{"compound": "rock-salt NaCl", "space_group": "Fm3̄m, cubic", "system": "n-type carriers", "method": "r²SCAN+SOC", "Seebeck coefficient at 900 K and a carrier concentration of 1e+18 cm⁻³ [μV/K]": -521, "Seebeck coefficient at 900 K and a carrier concentration of 1e+19 cm⁻³ [μV/K]": -325, "Seebeck coefficient at 900 K and a carrier concentration of 1e+20 cm⁻³ [μV/K]": -145}
{"compound": "Ca₆Si₂NF", "space_group": "Fm3̄m, cubic", "system": "hole carriers", "method": "r²SCAN+SOC", "remark": "The undoped crystal's own electrons and holes change the coefficient by 10 μV/K or more up to 10¹⁸ per cm³ at 600 K and up to 10¹⁹ at 900 K, and the second set's often at heavier doping and lower temperature too. Those values hang on the gap, and on giving electrons and holes the same relaxation time. r2SCAN usually makes a gap too narrow. HSE06 gives these bands a gap of 0.66 eV", "Seebeck coefficient at 900 K and a carrier concentration of 1e+18 cm⁻³ [μV/K]": 98, "Seebeck coefficient at 900 K and a carrier concentration of 1e+19 cm⁻³ [μV/K]": 281, "Seebeck coefficient at 900 K and a carrier concentration of 1e+20 cm⁻³ [μV/K]": 196, "Seebeck coefficient at 900 K and a carrier concentration of 1e+21 cm⁻³ [μV/K]": 79}
{"compound": "AgCu₃In₄Te₈", "space_group": "P1, triclinic", "system": "hole carriers", "method": "r²SCAN+SOC", "remark": "The undoped crystal's own electrons and holes change the coefficient by 10 μV/K or more up to 10¹⁸ per cm³ at 600 K and up to 10¹⁹ at 900 K, and the second set's often at heavier doping and lower temperature too. Those values, of which some even have their sign reversed, hang on the gap, and on giving electrons and holes the same relaxation time. r2SCAN usually makes a gap too narrow. HSE06 gives these bands a gap of 0.75 eV", "Seebeck coefficient at 900 K and a carrier concentration of 1e+18 cm⁻³ [μV/K]": -96, "Seebeck coefficient at 900 K and a carrier concentration of 1e+19 cm⁻³ [μV/K]": 252, "Seebeck coefficient at 900 K and a carrier concentration of 1e+20 cm⁻³ [μV/K]": 216, "Seebeck coefficient at 900 K and a carrier concentration of 1e+21 cm⁻³ [μV/K]": 82}
{"compound": "BaCaSiS4", "space_group": "P21/m", "system": "electrons", "method": "r²SCAN+SOC", "Seebeck coefficient at 900 K and a carrier concentration of 1e+18 cm⁻³ [μV/K]": -619, "Seebeck coefficient at 900 K and a carrier concentration of 1e+19 cm⁻³ [μV/K]": -422, "Seebeck coefficient at 900 K and a carrier concentration of 1e+20 cm⁻³ [μV/K]": -230, "Seebeck coefficient at 900 K and a carrier concentration of 1e+21 cm⁻³ [μV/K]": -79}
{"compound": "Mg2(BO3)F", "space_group": "Pnma", "system": "holes", "method": "r²SCAN+SOC", "remark": "The holes are so heavy that they may hop rather than move in bands, which the calculation assumes", "Seebeck coefficient at 900 K and a carrier concentration of 1e+18 cm⁻³ [μV/K]": 864, "Seebeck coefficient at 900 K and a carrier concentration of 1e+19 cm⁻³ [μV/K]": 666, "Seebeck coefficient at 900 K and a carrier concentration of 1e+20 cm⁻³ [μV/K]": 467, "Seebeck coefficient at 900 K and a carrier concentration of 1e+21 cm⁻³ [μV/K]": 267}
{"compound": "Ca₄SiN₄", "space_group": "P2₁/c, monoclinic", "system": "hole carriers", "method": "HSE06+SOC", "Seebeck coefficient at 900 K and a carrier concentration of 1e+18 cm⁻³ [μV/K]": 790, "Seebeck coefficient at 900 K and a carrier concentration of 1e+19 cm⁻³ [μV/K]": 592, "Seebeck coefficient at 900 K and a carrier concentration of 1e+20 cm⁻³ [μV/K]": 393, "Seebeck coefficient at 900 K and a carrier concentration of 1e+21 cm⁻³ [μV/K]": 197}
{"compound": "BaH₂", "space_group": "P6₃/mmc, hexagonal", "system": "hole carriers", "method": "HSE06+SOC", "Seebeck coefficient at 900 K and a carrier concentration of 1e+18 cm⁻³ [μV/K]": 568, "Seebeck coefficient at 900 K and a carrier concentration of 1e+19 cm⁻³ [μV/K]": 371, "Seebeck coefficient at 900 K and a carrier concentration of 1e+20 cm⁻³ [μV/K]": 182, "Seebeck coefficient at 900 K and a carrier concentration of 1e+21 cm⁻³ [μV/K]": 65}
{"compound": "CsNaTe", "space_group": "P4/nmm, tetragonal", "system": "n-type carriers", "method": "r²SCAN+SOC", "Seebeck coefficient at 900 K and a carrier concentration of 1e+18 cm⁻³ [μV/K]": -513, "Seebeck coefficient at 900 K and a carrier concentration of 1e+19 cm⁻³ [μV/K]": -321, "Seebeck coefficient at 900 K and a carrier concentration of 1e+20 cm⁻³ [μV/K]": -169}
{"compound": "BaAg₂GeSeS₃", "space_group": "Cm, monoclinic", "system": "n-type carriers", "method": "HSE06+SOC", "Seebeck coefficient at 900 K and a carrier concentration of 1e+18 cm⁻³ [μV/K]": -450, "Seebeck coefficient at 900 K and a carrier concentration of 1e+19 cm⁻³ [μV/K]": -258, "Seebeck coefficient at 900 K and a carrier concentration of 1e+20 cm⁻³ [μV/K]": -107}
{"compound": "AuAsTeO6", "space_group": "P-31c", "system": "holes", "method": "r²SCAN+SOC", "remark": "The undoped crystal's own electrons and holes change the coefficient by 10 μV/K or more up to 10²¹ per cm³ at 300 K, up to 10²¹ at 600 K and up to 10²¹ at 900 K, and the second set's often at heavier doping and lower temperature too. Those values, of which some even have their sign reversed, hang on the overlap, and on giving electrons and holes the same relaxation time. r2SCAN can close a real gap", "Seebeck coefficient at 900 K and a carrier concentration of 1e+18 cm⁻³ [μV/K]": -5, "Seebeck coefficient at 900 K and a carrier concentration of 1e+19 cm⁻³ [μV/K]": -5, "Seebeck coefficient at 900 K and a carrier concentration of 1e+20 cm⁻³ [μV/K]": 0, "Seebeck coefficient at 900 K and a carrier concentration of 1e+21 cm⁻³ [μV/K]": 35}
{"compound": "Cs₂NaAl₃F₁₂", "space_group": "R3̄m, rhombohedral", "system": "n-type carriers", "method": "HSE06+SOC", "Seebeck coefficient at 900 K and a carrier concentration of 1e+18 cm⁻³ [μV/K]": -545, "Seebeck coefficient at 900 K and a carrier concentration of 1e+19 cm⁻³ [μV/K]": -348, "Seebeck coefficient at 900 K and a carrier concentration of 1e+20 cm⁻³ [μV/K]": -164}
{"compound": "Li4SrP2", "space_group": "R-3m", "system": "holes", "method": "r²SCAN+SOC", "Seebeck coefficient at 900 K and a carrier concentration of 1e+18 cm⁻³ [μV/K]": 667, "Seebeck coefficient at 900 K and a carrier concentration of 1e+19 cm⁻³ [μV/K]": 471, "Seebeck coefficient at 900 K and a carrier concentration of 1e+20 cm⁻³ [μV/K]": 277, "Seebeck coefficient at 900 K and a carrier concentration of 1e+21 cm⁻³ [μV/K]": 111}